PBEsol run on α-cristobalite SiO2(101) surface with 4.9 single silanol groups per nm², band of the Si-O stretch of O bonded to Hf and Si (mixed with the Hf-O stretch of O bonded to Hf and Si; one mode per cell) at the reacting site after the step O-H* + HfCp2Cl2 → O-Hf(C5H5)2Cl* + HCl, 1.6 nm² per periodic cell (remark: not checked against measurements; the product may have lower forms; rough, from few k-points) finished: infrared intensity (per cell, summed over both in-plane directions) = 5.4 km/mol